DFT results

HfGeO4 [I41/a] was studied in PBE0, where its optical permittivity ε_opt equals 4.10, its lowest Γ-point optical vibrational wavenumber equals 145 cm⁻¹ and its max. Gamma-point phonon frequency (incl. LO/TO splitting) equals 842 cm⁻¹. Within r²SCAN, Rb2WO4 [C2/m] is found to have an optical permittivity ε_opt of 2.54, a wavenumber of the softest optical phonon of 38 cm⁻¹ and a max. Gamma-point phonon frequency (incl. LO/TO splitting) of 938 cm⁻¹. Within r2SCANh, Pb2Ti3O8 [C2/m] is found to have an optical permittivity ε_opt of 5.16, a lowest Γ-point optical vibrational wavenumber of 73 cm⁻¹ and a max. Gamma-point phonon frequency (incl. LO/TO splitting) of 732 cm⁻¹. Within PBE0, Ca2ZrTiSi2O10 [P-1] is found to have an optical permittivity ε_opt of 3.49, a lowest Γ-point optical vibrational wavenumber of 91 cm⁻¹ and a max. Gamma-point phonon frequency (incl. LO/TO splitting) of 1037 cm⁻¹. Within HSEsol, chalcopyrite magnesium silicon arsenide is found to have an optical permittivity ε_opt of 8.55, a lowest Γ-point optical vibrational wavenumber of 81 cm⁻¹ and a max. Gamma-point phonon frequency (incl. LO/TO splitting) of 431 cm⁻¹. Within r²SCAN, calcium scandate [Pnma] is found to have an optical permittivity ε_opt of 4.21, a lowest Γ-point optical vibrational wavenumber of 106 cm⁻¹ and a max. Gamma-point phonon frequency (incl. LO/TO splitting) of 717 cm⁻¹. Within r2SCANh, RbNbS5 [P2_1/c] is found to have an optical permittivity ε_opt of 5.14, a lowest Γ-point optical vibrational wavenumber of 19 cm⁻¹ and a max. Gamma-point phonon frequency (incl. LO/TO splitting) of 541 cm⁻¹. K4GeSe4 [P-43n] was studied in r²SCAN, where its optical permittivity ε_opt equals 3.67.